Crystal; Space group; Case; Functional; Remark; Result
Sn₃S₂Se₂Te₂; P3m1, No. 156; P3m1 ordering, 33% unlike pairs; r2SCAN-L; -; density of states within about 0.4 eV of the Fermi level 0.248 states/eV per atom
HfNb₅WN₇; I4mm, No. 107; -; r2SCAN meta-GGA; -; "density 10.15 g/cm³; mean distance to the nearest neighbour 2.194 Å; lattice constant a 3.088 Å; lattice constant c 31.75 Å; mean distance from the W site to its 6 nearest neighbours 2.213 Å"
C18H16S2; P21/c; at 4.5 GPa; HSEsol; -; theoretical band gap 3.06 eV
Ca2BiInS5; Cmc21; at 2 GPa; r2SCAN meta-GGA; -; theoretical band gap 1.93 eV
W₂NbAl₅; I4/mmm, No. 139; in the Ti₂NbAl₅ lattice; optB88-vdW; -; theoretical band gap 0.00 eV
LiNbRuGe; F4̄3m, No. 216; -; DFT-LDA; without LO-TO splitting; highest zone-center phonon 447 cm⁻¹
Ga₂AsPO₆; R3m, No. 160; -; LMBJ; doubtful; hole mass (harmonic mean over directions) 5.958 m_e
SrCa₃Rh₂Ag₂N₂; Fmmm, No. 69; -; SevenNet-0 (machine-learned potential); -; formation energy -0.46 eV per atom
Mg₂HfGeO₆; R3, No. 146; R3 ordering, 100% unlike pairs; DFT (PBEsol); -; energy relative to the R3 order with 46% unlike pairs -1.248 meV/atom
Cs2NaP; P63/mmc; on the lattice of Rb2NaP; DFT (PBEsol); -; "mean distance to the nearest neighbour 3.287 Å; mean distance from the Cs site to its 11 nearest neighbours 3.570 Å"
LiYPo₂; R3̄m, No. 166; -; TM; -; volume 29.7 Å³ per atom
Hf₂TaVGe₂; Immm, No. 71; -; DFT (PBEsol); -; formation energy -0.66 eV per atom